α-cristobalite SiO2(101) with 4.9 single silanols per nm², band of the Ge-O stretch of OH bonded to Ge (one mode per cell) at the reacting site before the step Ge-O-H* + HfCl4 → Ge-O-HfCl3* + HCl (earlier: GeCl4 binds at O-H and loses Cl as HCl, then H2O replaces the grafted group's Cl with OH, releasing HCl (three times)), 1.6 nm² cell
functional: r2SCAN+rVV10
remark: not checked against measurements
IR intensity per cell with the field normal to the surface: 0.0 km/mol